First-principles data

[ωB97M-V//r2SCAN+rVV10] α-AlF₃, (11-20) surface, reaction Al(HCOO)3* → Al vacancy + Al(HCOO)3(g) at a top Al atom (originally bonded to 5 F), 1.39 nm² cell (remark: not checked against measurements; a state may be metastable): ΔE_des of the etch product = 6.10 eV
[RPBE//r2SCAN+rVV10] fluorinated bixbyite In₂O₃(111), F areal density 3.4 × 10¹⁴ cm⁻², reaction In(THF)* + 3 F* → In vacancy + InF3(THF)(g) at a top In atom (originally bonded to 3 O and 3 F), 1.78 nm² cell (remark: not checked against measurements; a state may be metastable): ΔE_des of the etch product = 2.55 eV